Calculated properties

Ir2SnPb7 (Cm) was studied in PBEsol, where its electronic density of states near the Fermi level (within about 0.4 eV) equals 0.463 states/eV per atom and its mixing energy relative to IrSn₄ and IrPb₄ in the P4/nbm structure equals 3.223 meV/atom.
tetragonal YbPd₂Pt (P4/mmm, no. 123) was studied in r²SCAN (remark: doubtful), where its electronic density of states near the Fermi level (within about 0.4 eV) equals 4.351 states/eV per atom, its VRH shear modulus G equals 54.95 GPa, its VRH Young's modulus equals 146.4 GPa, its Voigt-Reuss-Hill Poisson ratio ν_VRH equals 0.332, its polycrystalline longitudinal sound velocity equals 3.918 km s⁻¹ and its isotropic aggregate V_S equals 1.963 km s⁻¹.
Within r²SCAN, Ge substituting for Si (next to 5 Si, 1 V and 4 W) in VWSi4 (P4/mmm) (1 in 16) is found to have an electronic density of states near the Fermi level (within about 0.4 eV) of 0.291 states/eV per atom.
rhombohedral Ta₆MnAl₆ (R3̄m, no. 166) was studied in EV93 (remark: not the ground state), where its electronic density of states near the Fermi level (within about 0.4 eV) equals 0.614 states/eV per atom, its spin polarisation of the electronic states near the Fermi level equals -15.06 % and its largest atomic spin magnetic moment equals 2.536 Bohr magnetons.
Within vdW-DF-cx, monoclinic Sn₅Ge₇ (P2, no. 3) is found to have an electronic density of states near the Fermi level (within about 0.4 eV) of 0.096 states/eV per atom.
Within r²SCAN, neutral V_In in tetragonal Nb₂Ru₃In (P4/mmm, no. 123) (simulation box of 24 atoms) is found to have an electronic density of states near the Fermi level (within about 0.4 eV) of 0.712 states/eV per atom.
NiCu2Al4 (I4/mmm) was studied in optB88-vdW, where its electronic density of states near the Fermi level (within about 0.4 eV) equals 0.251 states/eV per atom.
Within HISS, Bi_Se (site 2 of 6) in trigonal HfPt₃Se₆Te₂ (P3m1, no. 156) (1/18 substitution) is found to have an electronic density of states near the Fermi level (within about 0.4 eV) of 0.169 states/eV per atom.